Calculated properties

Q: What does rev-vdW-DF2//r²SCAN+rVV10 give for the reaction MoO2Cl2 → MoO2Cl* + Cl* at a full inhibitor layer of acetylacetone (enol) (bound by Hacac → C5H7O2* + H*; 2.6 per nm²) on bare C54-TiSi2(001) (1.57 nm² cell) (remark: not checked against measurements; other bonds change too; the inhibitors move aside, over an unknown barrier; the slab has a lower form)?
A: The reaction energy with the products still adsorbed, referenced to the separated reactants is -1.59 eV.

Q: What does ωB97M-V//ωB97X-D3(BJ) give for the gas-phase dissociation BMe2I⁺ → BMeI⁺ + CH3 (remark: not checked against measurements)?
A: The dissociation energy at 0 K is 1.85 eV.

Task: estimate the r2SCAN meta-GGA result for amorphous TaC (without spin, neighbours within 0.45 Å of the summed covalent radii) (remark: a learned potential made the glass).
Answer: average first-shell C-C distance 1.45 Å, average C-Ta interatomic distance between neighbors 2.25 Å and average first-shell Ta-Ta distance 3.19 Å

Q: What does ωB97X-D3(BJ) give for gaseous CuCl(py)⁻ (doublet, anion of: chloro(pyridine)copper)?
A: The energy of zero-point vibrations is 2.400 eV.

Q: What does r²SCAN + defect scattering theory give for a Si vacancy (Vac_Si) in Si₂V (P6₂22) (remark: not checked against measurements; only the initial slope, as a whole at.% may add far less)?
A: The isotropic average of the dilute-limit defect resistivity per at.% is 50.3 μΩ cm per at.%, the a-axis residual resistivity per atomic percent in the dilute limit is 60.5 μΩ cm per at.% and the dilute-limit defect resistivity per at.% for current along c is 30.0 μΩ cm per at.%.

Task: estimate the harmonic transition-state theory on rev-vdW-DF2 result for the elementary step WO₂F* + * → WO₂* + F* on tetragonal WSi₂(112) with Si termination (remark: this method missed its lab check on barriers).
Answer: base-10 logarithm of the forward reaction rate constant in s⁻¹ at 200 °C 7.0, base-10 logarithm of the forward reaction rate constant in s⁻¹ at 300 °C 7.9 and base-10 logarithm of the forward reaction rate constant in s⁻¹ at 400 °C 8.5

Task: estimate the one-shot HSE06 on r²SCAN+rVV10 orbitals and geometries result for a wurtzite AlN (0001) slab model (space group P63mc, 2 cation layers, no substrate) (2×2 cell, with 3 × (OH⁻ added on the positive face and H⁺ added on the negative face) per 33 Å² cell, faces named by its polarization as cut) (remark: not checked against measurements; the film left that phase as it relaxed, and what it became depends on the search; the phase may yet survive in DFT; sensitive to the arrangement of H; the k-mesh can miss a band edge).
Answer: ionization potential of the positively poled surface 5.50 eV, ionization energy of the negative polar surface 4.90 eV, Eea (positively polarised face) 1.61 eV, electron affinity E_vac − EC on the side with negative bound polarization charge 1.02 eV and calculated bandgap energy (counting any surface states) 3.89 eV

Q: What does PBEsol + Boltzmann transport with a constant mean free path give for 1T-HfTe2 (P-3m1) (r2SCAN structure) (remark: not checked against measurements; without dispersion, so weakly bound layers or chains may lie too far apart; it has a gap, or nearly one, in some functional, so may be no metal; the lattice has imaginary phonons at 295 K in one or more functionals)?
A: The three-axis average of the transverse orbital MR at a field-mean free path product of 100 T nm is 2.0 %, the three-axis average of the transverse orbital MR at a field-mean free path product of 1000 T nm is 88 %, the three-axis-averaged longitudinal orbital magnetoresistance at Bλ = 100 T·nm is 0.78 % and the three-axis-averaged longitudinal orbital magnetoresistance at Bλ = 1000 T·nm is 16 %.

Q: What does r2SCAN meta-GGA give for a Ga atom (bonded to 5 O; to 4 O without the defect; 3.14 Å from the defect) at an O vacancy (charge +2; the missing O was bonded to 2 In and 2 Zn; nearest metals Zn at 2.0 Å, In at 2.2 Å, In at 2.5 Å, Zn at 2.6 Å and Ga at 3.1 Å) in amorphous InGaZnO₄ (remark: not checked against measurements; a learned potential made the glass; includes a lasting rearrangement of the glass; without the cell's charged background, about 0.2 eV higher per unit of positive charge; with the core hole its sign may differ)?
A: The Ga 1s binding energy shift without final-state effects, relative to the Ga average in the defect-free film is 0.41 eV and the change in the atom's initial-state Ga 1s binding energy on introducing the defect is 0.10 eV.

Task: estimate the rev-vdW-DF2 on r²SCAN+rVV10 geometries result for single Y atom on freestanding pristine hexagonal bilayer SiO₂ (remark: not checked against measurements; the path didn't fully converge).
Answer: ΔE‡ for passage through the sheet from the most stable site 2.26 eV

Task: estimate the rev-vdW-DF2 result for substitutional Os on the Pt site in freestanding 1T-PtSe₂ monolayer (remark: not checked against measurements).
Answer: formation energy when neutral (from hcp Os and fcc Pt) 1.96 eV

Q: What does rev-vdW-DF2 give for the B-transfer step from adsorbed BNB to the Ru(0001) surface, BNB* → BN* + B* (remark: not checked against measurements)?
A: The reaction energy relative to isolated adsorbed species, without coadsorbate interactions is 0.62 eV.

Q: What does transition-state theory on optB88-vdW//r²SCAN+rVV10 give for HfCl4 adsorbed on a full inhibitor layer of trimethoxy(propyl)silane (bound by Si(nPr)(OMe)3 → SiC6H15O3* + ½ H2; 1.8 per nm²) on pristine Pt(111) (1.67 nm² cell, gas at 10 Pa) (remark: not checked against measurements; with estimated vibrations)?
A: The log₁₀ of the equilibrium fractional surface coverage of the undissociated molecule at 250 °C, reactions excluded is -0.2.

Task: estimate the HSE06 (relaxed in HSE06) + transition-state theory with r²SCAN prefactors result for O-vacancy defect in an a-Ga-Zn-O film composition of Ga:Zn = 1:1 (atomic) (162-atom sample no. 4) (remark: a learned potential made the glass; not checked against measurements; corrected for the glass's own relaxation).
Answer: log₁₀(D / cm² s⁻¹) in charge state +2 at 100 °C -26.1, log₁₀(D / cm² s⁻¹) in charge state +2 at 200 °C -20.8, log₁₀(D / cm² s⁻¹) in charge state +2 at 300 °C -17.3 and log₁₀(D / cm² s⁻¹) in charge state +2 at 400 °C -15.0

Task: estimate the PBEsol + Boltzmann transport with a constant mean free path result for In₄Lu₅Ni₂ (Pbam) (r2SCAN structure, axes c < a < b) (remark: the same calculation in r2SCAN missed its lab check; so anisotropic that a polycrystal's value can lie far from the mean).
Answer: initial slope dρ_H/dB of the ordinary Hall resistivity for B ∥ a at 295 K (negative if electron-like) -4.79 ×10⁻¹⁰ m³/C, 295 K ordinary Hall coeff. (low field, B along b, − for electrons, + for holes) 0.923 ×10⁻¹⁰ m³/C, RH (ordinary, B → 0, B ∥ c, T = 295 K, negative if electron-like) -2.48 ×10⁻¹⁰ m³/C and orientationally averaged weak-field ordinary Hall coefficient at 295 K -2.12 ×10⁻¹⁰ m³/C

Task: estimate the r2SCAN meta-GGA result for HfMoP (P-62m) (r2SCAN structure).
Answer: ⟨vF⟩ 3.73 ×10⁵ m/s

Task: estimate the rev-vdW-DF2 result for decomposition of adsorbed Sc(C₂H₅)Br₂ to adsorbed ScBr₂ and adsorbed C₂H₅ on Al/Sc-terminated Al₃Sc(111) (remark: this method missed its lab check).
Answer: forward activation barrier from the adsorbed reactant 0.53 eV

Q: What does LAK on r²SCAN geometries give for an In atom (neighbours O at 2.03, 2.07, 2.10, 2.22 and 2.35 Å; H at 2.42 Å; nearest metal Zn at 3.18 Å; 2.42 Å from the defect) at interstitial H (charge 0; as H on metal; nearest metals Zn at 1.6 Å, Zn at 1.9 Å, In at 2.4 Å, Zn at 3.1 Å and Zn at 3.2 Å) in amorphous In-Zn oxide (In:Zn = 1:1) (remark: a learned potential made the glass; the structure isn't a minimum in HSE06; this form is never the stable one in HSE06)?
A: The s contribution to the local spin moment in the PAW sphere is -0.003 electrons, the p-electron spin moment of the atom within its PAW sphere is -0.003 electrons and the net spin of d character in the atom's projector augmented-wave sphere is 0.002 electrons.

Task: estimate the r²SCAN+rVV10 result for ZrO₂:Pr (Pca2₁, 6.25% cation-site substitution, 1.56% of O sites vacant for charge balance) (stress-free, one quasi-random Zr30Pr2O63 cell).
Answer: cell volume per cation 34.49 Å3 and average anion off-centering along the polar direction, relative to the fluorite sites 0.275 Å

Task: estimate the r²SCAN+rVV10 result for a free-standing (110) slab of tetragonal (P42/nmc) HfO₂ with 4 cation layers (indexed on a 3.6 × 3.6 × 5.2 Å cell, bare, held to its symmetry) (remark: this method missed its lab check; keeps its phase only while its symmetry is held).
Answer: (d_1,2 − d_bulk)/d_bulk for cation planes numbered from the surface (mean over both sides of the slab) 2.8 % and (d_2,3 − d_bulk)/d_bulk for cation planes numbered from the surface (mean over both sides of the slab) 1.3 %

Q: What does r²SCAN-D4/SMD//B3LYP-D4 give for the formation of SiF(OH)(NH₂)₂ and SiH₃(NHSiH₃) from HF and Si(OH)(NH₂)₂(N(SiH₃)₂) in an aqueous medium (undissociated molecules at 1 mol/L in pure water, no explicit solvent) (remark: checked against only a few measurements; the continuum hydrates HF too weakly)?
A: The change in Gibbs energy on reaction at 25 °C is -87.3 kJ/mol.

Q: What does DD-PBE0 give for nitrogen substituting for oxygen in amorphous indium gallium oxide with In:Ga = 2:1 (at an O site originally bonded to Ga at 1.90 Å, In at 2.03 Å, In at 2.18 Å) (remark: a learned potential made the glass; not checked against measurements, and a related check on crystals missed; a single hole may be bound too weakly; one site in one model)?
A: The charge-state transition level (0/+) under the CBM is 0.50 eV, the charge-state transition level (-/0) under the CBM is 0.37 eV, the charge-state transition level (0/+) referenced to the VBM is 2.67 eV and the charge-state transition level (-/0) referenced to the VBM is 2.80 eV.

Task: estimate the optB88-vdW//r²SCAN+rVV10 result for the reaction [C6H5N]H* + Ta(NtBu)(NMe2)3 → [C6H5N]Ta(NtBu)(NMe2)2* + HNMe2 (Ta(NtBu)(NMe2)3 = (tert-butylimido)tris(dimethylamido)tantalum) at a full inhibitor layer of aniline (bound by aniline → C6H6N* + ½ H2; 2.0 per nm²) on pristine W(110) (1.48 nm² cell) (remark: not checked against measurements).
Answer: ΔE‡ relative to the separated reactants -0.30 eV, activation barrier from the adsorbed state 0.96 eV, reaction energy with the products still adsorbed, referenced to the separated reactants -1.54 eV and overall reaction energy, separated reactants to separated products -1.10 eV

Task: estimate the r2SCAN meta-GGA result for an O atom (bonded to 2 Hf at 2.00 to 2.03 Å and 1 Ru at 2.32 Å; 2.4 Å into the amorphous HfO2 from the electrode's outer plane) in a stack of amorphous HfO2 between Ru(0001) electrodes (remark: one small model of the interface; the stack has a lower, rebuilt form).
Answer: Bader atomic charge QB(O) in the electronic ground state -1.30 e and change in the atom's electron count on creating its core hole, for bands within about 1 eV of the Fermi level -0.01